First-principles data

Formula & Symmetry & Case & Functional & Remark & Surface energy per unit area [J m⁻²] \\
\hline
BRuZr & P-62m, No. 189 & (21-31) facet & r²SCAN & - & 2.93 \\
AgCu₂PS₄ & Pmn2₁, No. 31 & (110) facet & r²SCAN & - & 0.23 \\
MgGeV2O8 & C2/m & (100) surface & r²SCAN & - & 0.49 \\
O₄SbTa & Pna2₁, No. 33 & (001) facet & r²SCAN & - & 0.59 \\
BaAu2O2 & I41/amd & (100) surface & r2SCAN+rVV10 & - & 0.82 \\
Cs₅PtRbTe₂ & Amm2, No. 38 & (010) facet & r2SCAN+rVV10 & - & 0.34 \\
Ag7Bi8As9 & P21/m & (001) surface & r2SCAN+rVV10 & - & 0.57 \\
CaSc2O4 & Fd-3m & (100) surface & r²SCAN & - & 1.12 \\
MgZr2N & R-3m & (0001) surface & r²SCAN & - & 1.28 \\
GdHfNO₂ & Pnma, No. 62 & (101) facet & r²SCAN & may be polar & 1.65 \\
TaOI3 & P21/m & (10-3) surface & r2SCAN+rVV10 & - & 0.13 \\
Al₃Co₂Os & P-3m1, No. 164 & (10-10) facet & r²SCAN & - & 2.45 \\
Al₂Ge₂Sc & P-3m1, No. 164 & (01-13) facet & r²SCAN & - & 0.74 \\
Ag₂O₃ (silver(III) oxide) & Fdd2, No. 43 & (310) facet & r²SCAN & - & 1.07 \\
La₇O₃₂SiTa₇Th & P1, No. 1 & (100) facet & GGA-PBEsol & - & 0.89 \\
Ta₂C (tantalum hemicarbide) & P6₃/mmc, No. 194 & (10-13) facet & r²SCAN & - & 2.85 \\
Ti3Mo2Tc2 & R-3m & (10-10) surface & r²SCAN & - & 2.95 \\
La3Lu3MoSb2 & P-62m & (21-30) surface & GGA-PBEsol & - & 1.00 \\
BiO₃Y₃ & C2/m, No. 12 & (31-2) facet & r²SCAN & - & 0.74 \\
VPtB3 & Cmcm & (131) surface & GGA-PBEsol & - & 1.44 \\
AsMgPd₂ & Pnma, No. 62 & (100) facet & r²SCAN & - & 0.80 \\
NaSr15Ir8Ta8O48 & P1 & (1-10) surface & r²SCAN & - & 1.43 \\
Pd₆ScSn & P4/mmm, No. 123 & (001) facet & r²SCAN & - & 1.67 \\
AsLa₃Se₃ & R3c, No. 161 & (10-10) facet & r2SCAN+rVV10 & - & 0.97 \\